Formula & Space group & System & Theory & Remark & Result \\
\hline
CrCo2Al & Fm-3m & -1% biaxial strain in the (001) plane & DFT (r2SCAN) & - & ρ_calc 7.250 g/cm³; average nearest-neighbor distance 2.447 Å; d_min(Co–first shell) 2.447 Å; maximum first-shell bond length around cobalt 2.447 Å; strain perpendicular to the (001) plane 1.178 % \\
Ga₂InN₂As & Imm2 & - & r2SCAN+D4 & - & DOS within ~0.2 eV of E_F 0.104 states/eV per atom \\
Ga₂SiSe & I-42d & biaxial ε_∥ = -0.5%, (100) plane & hybrid DFT (HSE06) & - & calculated bandgap 1.75 eV \\
Nb₂Ti₂CN₃ & P4mm & - & PET-OMAD-S (machine-learned potential) & - & softest optical mode frequency at q = 0 (negative if unstable) 143.2 cm^-1 \\
Zr2SiGeO8 & I-4m2 & - & SevenNet-l3i5+D3(BJ) (machine-learned potential) & - & atomic volume 11.6 Å3/atom \\
Zr₂Hf₂N₃ & I4/mmm & - & MACE-MPA-0 (machine-learned potential) & without LO-TO splitting & highest optical phonon frequency at Γ 482 cm^-1 \\
Ni₃IrSc₂ & R-3m & - & optB88-vdW & - & DOS within ~0.2 eV of E_F 0.945 states/eV per atom \\
InGa4Sb5 & R3m & +1.2% biaxial strain in the (0001) plane & DFT (r2SCAN) & - & a-axis lattice constant 4.449 Å; unit-cell parameter c 53.64 Å; ρ_calc 5.432 g/cm³; average nearest-neighbor distance 2.675 Å; d_min(Ga–first shell) 2.652 Å; maximum first-shell bond length around gallium 2.703 Å \\